1. amorphous InGaZnO4, Zn atom (bonded to 6 O at 2.02 to 2.36 Å), defect-free, quenched sample 5: r²SCAN with semicore states (remark: such values missed their lab check; a learned potential made the glass) quadrupole coupling C_Q of ⁶⁷Zn 16.3 MHz
2. amorphous mixed oxide of indium, gallium and zinc in the atomic proportions 1:1:2, Zn atom (bonded to 4 O at 1.92 to 2.01 Å), quenched structure 1, no defects: r2SCAN meta-GGA (remark: such values missed their lab check; a learned potential made the glass) quadrupole coupling C_Q of ⁶⁷Zn 20.3 MHz, field-gradient asymmetry η 0.80
3. amorphous mixed oxide of indium, gallium and zinc in the atomic proportions 3:1:2, Zn atom (bonded to 4 O; to 5 O without the defect; 2.69 Å from the defect) at interstitial H (charge -1; as a hydroxyl; nearest metals Zn at 2.3 Å, Ga at 2.4 Å, Zn at 2.7 Å, In at 2.8 Å and Ga at 2.8 Å): HSE06 on r²SCAN geometries (remark: such values missed their lab check; a learned potential made the glass; it may ionize in a larger cell; metals trap two of the electrons, and in HSE06 such forms are almost never as stable as charge +1; includes a lasting rearrangement of the glass) quadrupole coupling C_Q of ⁶⁷Zn 20.0 MHz
4. amorphous In-Zn-O with In:Zn = 1:3, Zn atom (bonded to 4 O; 3.85 Å from the defect) at interstitial H (charge -1; as a hydroxyl; nearest metals Zn at 2.3 Å, Zn at 2.4 Å, Zn at 2.5 Å, Zn at 2.7 Å and Zn at 2.9 Å): r2SCAN meta-GGA (remark: such values missed their lab check; a learned potential made the glass; it may ionize in a larger cell; metals trap two of the electrons, and in HSE06 such forms are almost never as stable as charge +1; includes a lasting rearrangement of the glass) quadrupole coupling C_Q of ⁶⁷Zn 24.2 MHz, field-gradient asymmetry η 0.81